Calculated properties

* SnGe4Si (space group I-4m2), (100) surface, 6.1 Å film, hydrogen-capped: LAK ionization potential 4.61 eV
* Ba3GeO (space group Pnma), (001) surface, 3.7 Å film: HISS ionization potential 2.22 eV
* Sb4STe5 (space group #12), two-dimensional crystal, 1L: rVV10 ionization potential 5.09 eV
* RbEuS2 (space group #166), (11-20) surface plane, 4.1 Å thick film: DFT (PBEsol) ionization potential 4.44 eV
* tin diselenide (SnSe2), two-dimensional crystal: DFT (r2SCAN) ionization potential 6.36 eV
* Mg2AgInSe4 (space group #8), (0 1 0) surface plane, 4.3 Å thick film: hybrid DFT (HSE06) ionization potential 6.35 eV
* K2Li2ThS4 (space group C2/m), (010) surface, 6.2 Å film: DFT (PBEsol) ionization potential 2.94 eV
* Mo5S7SeTe2, sheet: DFT (r2SCAN) (remark: doubtful) ionization potential 5.73 eV
* PbGeI4 (space group #12), two-dimensional crystal, 2 monolayers: hybrid DFT (HSE06) ionization potential 6.55 eV
* LiFeAl2O6 (space group #12), (0 1 0) surface plane, 16.8 Å thick film: DFT (r2SCAN) (remark: not the ground state) ionization potential 6.56 eV
* BaBi2O4 (space group #166), two-dimensional crystal, 3 monolayers: HSE06+D3 ionization potential 4.99 eV
* InAl3PAs3 (space group R3m), (11-20) surface, 4.1 Å film: DFT (PBEsol) ionization potential 5.61 eV